Calculated properties

| compound | space group | case | theory | remark | result |
|---|---|---|---|---|---|
| diamond cubic Si | Fd-3m | vacancy of Si next to interstitial Cl, net spin 0 μB at charge +1 and 1 μB at charge 0 | HSE06 | may be a broken-symmetry spin state; such energies were too low in their lab check | vertical emission energy if radiative (electron capture at charge +1) 0.29 eV; vertical photoionization energy (electron release from charge 0) 0.55 eV; vertical emission energy if radiative (hole capture at charge 0) 0.59 eV; vertical photoionization energy (hole release from charge +1) 0.85 eV |
| monoclinic HfO2 | P21/c | interstitial Mo, net spin 1 μB at charge -1 and 0 μB at charge -2 | HISS | the host also self-traps holes; such values missed their lab check | vertical emission energy if radiative (hole capture at charge -2) 5.15 eV |